First-principles data

| compound | system | theory | remark | Arrhenius activation energy of the reaction from the adsorbed state (250 °C) [eV] | log10 of the rate constant of the reaction from the adsorbed state in s⁻¹ (250 °C) |
|---|---|---|---|---|---|
| a-Si3N4 slab terminated by NH2 (4.3 nm⁻²) and NH (4.3 nm⁻²) | reaction [C5H7O2]* + Mo(PhEt)2 → [C5H7O2]Mo(PhEt)* + PhEt (Mo(PhEt)2 = bis(ethylbenzene)molybdenum) at a full inhibitor layer of acetylacetone (enol) (bound by Hacac + NH2* → C5H7O2* + NH3; 3.4 per nm²), less one molecule per cell,, A = 1.16 nm², P = 10 Pa | transition-state theory on HSE06-D3(BJ)//r2SCAN+rVV10 | not checked against measurements; crowded by its periodic images; from a constrained structure, not a true saddle; its edge-sharing tetrahedra may be unusually reactive; one patch of a glass that a learned potential made; the slab has a lower form; the top may be a constrained point on the way into the layer; with estimated vibrations | 1.68 | -4.6 |